When the (001) surface of K2InGaSn4 (space group P212121) is calculated with r²SCAN+rVV10, the surface energy is 0.6 J/m². We ran DFT-r2SCAN on the (010) face of Ca<sub>2</sub>GaAlO<sub>5</sub> (space group Ima2, no. 46) and found that its surface energy is 1.5 J/m². When the (103) face of Li<sub>2</sub>In<sub>3</sub>Sn<sub>3</sub> (space group I-4m2, no. 119) is calculated with DFT-r2SCAN, the surface energy is 0.5 J/m². When the (011) face of CsZnInAs<sub>2</sub> (space group Pnma, no. 62) is calculated with r²SCAN+rVV10, the surface energy is 0.6 J/m².